| Crystal | Space group | System | Method | Remark | EA [eV] | experiment |
|---|---|---|---|---|---|---|
| orthorhombic ZrSiC2 | Pmc21 | (010)-oriented surface, 6.2-Å-thick slab | PBE | - | 3.46 | - |
| GaAl2As3 (gallium aluminum arsenide) | - | (100) slab, t_film ≈ 8 Å, surface ∥ parent {110}_cubic | r2SCAN | - | 4.08 | - |
| CdBeSeTe | P3m1 | (11-20) surface, 10.4 Å film | PBE0@PBE | - | 3.30 | - |
| BaCd2Sb2 (barium cadmium antimonide) | - | (10-11) slab, approximately 7 Å thick, indexed in the unit cell of the ordered structure | LDA | - | 3.35 | - |
| As2Se3 | R-3m | sheet, 1 layer | HSE06+D3(BJ) | - | 4.42 | - |
| trigonal platinum(IV) sulfide | P-3m1 | two-dimensional structure, number of layers: 4 | PBE+D3(BJ) | - | 4.92 | - |
| BN | F-43m | (110) surface, 3.8 Å film | PBEsol | - | 5.87 | BN (cubic, F-43m): electron affinity -0.3 eV |
| orthorhombic zirconium pentatelluride | Cmcm | two-dimensional structure, number of layers: 2 | LDA | doubtful: the k-points may have missed a band edge, or a crossing of bands | 4.72 | - |
| monoclinic SnGeO4 | P21/c | (010)-oriented surface, 7.0-Å-thick slab | PBEsol | - | 6.41 | - |
| Ge4TeSe3 | - | two-dimensional structure | HSE06@PBE | - | 3.22 | - |
| Bi2Br3I3 | - | two-dimensional structure | LDA | doubtful | 4.41 | - |
| SnPtS4 | Imma | (110) surface, 7.6 Å film | LDA | - | 5.52 | - |
| rhombohedral Al5PAs4 | R3m | (11-20)-oriented surface, 6.0-Å-thick slab | PBEsol | - | 5.17 | - |
| gallium antimonide | - | (10-10) slab, thickness t ≈ 11 Å | PBE | - | 4.02 | - |
| rhombohedral SiGe | R-3m | (11-20)-oriented surface, H-terminated 5.9 Å slab | HSE06@PBE | - | 2.96 | - |
| orthorhombic Cd2MnS3 (cadmium manganese sulfide) | Imm2 | (010)-oriented surface, 18.1-Å-thick slab | PBEsol | - | 4.45 | - |
| Na2Li2TeSe | R3m | (11-20) surface, 9.4 Å film | HSE06@PBE | - | 1.98 | - |
| potassium iodide | - | (001) slab, thickness t ≈ 11 Å | PBEsol | - | 1.87 | - |
| Bi6Sb2Se7S5 | - | two-dimensional structure | PBEsol | doubtful | 5.17 | - |
| trigonal Cd2HgS2Se | P3m1 | (11-20)-oriented surface, 6.3-Å-thick slab | PBEsol | - | 4.30 | - |
| orthorhombic indium(I) chloride | Cmcm | (001)-oriented surface, 15.8-Å-thick slab | PBEsol | - | 3.45 | - |
| trigonal WSSe | P-3m1 | two-dimensional structure, number of layers: 2 | HSE06@PBE | - | 3.10 | - |
| orthorhombic HgCd2STe2 | Imm2 | (010)-oriented surface, 8.9-Å-thick slab | PBEsol+D3(BJ) | - | 4.59 | - |
| monoclinic Cd2CaC3N6 | C2/m | (010)-oriented surface, 5.3-Å-thick slab | PBEsol | - | 2.82 | - |